DFT results

With vdW-DF2, we obtain for zinc hexafluorostannate (space group P312) a bulk modulus of 50 GPa.
With HSE06, we obtain for YPd (space group Cmcm) (+1.2% uniaxial strain along [010]) a lowest optical phonon at the zone centre (negative if imaginary) of 90.46 cm⁻¹.
With rigid-ion Morse (force field), we obtain for beta-aluminium titanate (-2.4% uniaxial deformation along [010]) an energy relative to the unstrained cell of 4.387 meV/atom and a uniaxial stress, positive in tension of -5.841 GPa.
Calculations on BeCdSSe (space group Pmc21) with r2SCAN+D3(BJ) yield an electron effective mass of 0.22 m_e.
With r2SCAN, we obtain for Ti3VGa2N2 (space group P3m1) a density of 5.995 g/cm³, a mean distance to the nearest neighbour of 2.222 Å, a lattice constant a of 2.970 Å, a lattice constant c of 13.13 Å and a mean distance from the V site to its 3 nearest neighbours of 2.025 Å.
Calculations on Ag2CuAsS4 (space group I-4) with PBEsol (remark: without LO-TO splitting) yield a highest zone-center phonon of 341 cm-1.
Calculations on ReAlSn (space group I4mm) with SOGGA yield a bulk modulus of 185 GPa.
With BEEF-vdW, we obtain for InGaTe2S (space group Cm) an energy of mixing from InGaTe3 and InGaS3 in the Cmc21 structure of 55.99 meV/atom.
With HISS, we obtain for Ga2Al2P3Sb (space group Cmm2) a calculated band gap of 1.49 eV.
Calculations on RbNiSe2 (space group I-4m2) with r2SCAN yield a volume of 25.5 Å³/atom.
With RPA@r2SCAN, we obtain for Y3Sc2GaN6 (space group P3m1) (remark: doubtful: it includes the strain energy of another functional's geometry) a formation energy of -1.60 eV/atom.
With PBEsol, we obtain for Zr2Pd2Ag2InAl (space group P-4m2) a lowest optical phonon at the zone centre (negative if imaginary) of 34.26 cm⁻¹, a resistivity from phonons at 300 K (in the basal plane) of 39.52 μΩ cm, a resistivity from phonons at 300 K (along c) of 46.49 μΩ cm, an electron-phonon coupling constant λ of 0.458 and an electrons' mean free path at 300 K of 4.799 nm.
With QSGW, we obtain for ZnAl2GeN4 (space group Pm) a calculated smallest direct gap of 4.142 eV.
With PBEsol, we obtain for InGa3P2Sb2 (space group P-4m2) a formation energy of -0.15 eV/atom.
Calculations on YCo3B2 (space group P6/mmm) (under 20 GPa pressure) with HSEsol (remark: without LO-TO splitting) yield a highest zone-center phonon of 702 cm-1.
With r2SCAN, we obtain for Hf3ZrZn2N2 (space group Cm) a formation energy of -1.06 eV/atom.
Calculations on AuInS2 (space group P-4m2) with r2SCAN yield a density of 6.460 g/cm³, a mean distance to the nearest neighbour of 2.502 Å, a lattice constant a of 4.067 Å, a lattice constant c of 5.841 Å and a mean distance from the Au site to its 4 nearest neighbours of 2.506 Å.
With HSE06, we obtain for Y2Sc2Se3S (space group Pm) a density of states within about 0.2 eV of the Fermi level of 0.117 states/eV per atom.
With PBEsol, we obtain for NbW3CN3 (space group Amm2) a bulk modulus of 389 GPa.
With HSE06, we obtain for Sc3Cu2Al (space group P4/mmm) a density of states within about 0.2 eV of the Fermi level of 0.491 states/eV per atom.
Calculations on CaZn3O4 (space group R-3m) with PBEsol yield a shear modulus (Hill average) of 58.17 GPa, a Young's modulus (Hill average) of 156.0 GPa, an elastic constant C11 of 255.1 GPa, an elastic constant C12 of 132.3 GPa and an elastic constant C13 of 108.3 GPa.
Calculations on BaSr2Mg2As4 (space group C2/m) with rev-vdW-DF2 yield a volume of 28.1 Å³/atom.
Calculations on WCo2B4 (space group Immm) with BEEF-vdW yield a volume of 8.3 Å³/atom.
With TM, we obtain for 1T-HfS2 (space group P-3m1) (+2.4% shear strain between [1-100] and [11-20]) a calculated band gap of 1.07 eV. In the lab, unstrained HfS2 (P-3m1) shows a band gap of 1.9 eV.